Calculated properties

According to MACE-MPA-0 (machine-learned potential), orthorhombic Zn$_{3}$Co$_{6}$Si$_{2}$Ge (space group Cmmm, No. 65) has a v$_{t}$ (polycrystal) of 3.009 km/s and a Debye temperature from elastic constants of 445.5 K.
According to DFT (PBEsol), tetragonal CdEu$_{4}$Ba (space group P4/mmm, No. 123) has a v$_{t}$ (polycrystal) of 1.351 km/s and a Debye temperature from elastic constants of 133.2 K.
According to DFT (PBEsol), monoclinic Ca$_{2}$P$_{2}$O$_{7}$ (calcium pyrophosphate) (space group C2/m, No. 12) has a v$_{t}$ (polycrystal) of 3.906 km/s and a Debye temperature from elastic constants of 552.5 K.
At the DFT (PBEsol) level, monoclinic Mg$_{2}$SiGeO$_{6}$ (space group C2/m, No. 12) shows a v$_{t}$ (polycrystal) of 4.479 km/s and a Debye temperature from elastic constants of 724.0 K.